DFT results

formula & space group & method & excess enthalpy over a mechanical mixture of R3c Ag₃NO₃Se and R3c Ag₃NO₃S [meV/atom] \\
\hline
rhombohedral Ag₆N₂O₆SeS & R3, no. 146 & AM05 & 1.861 \\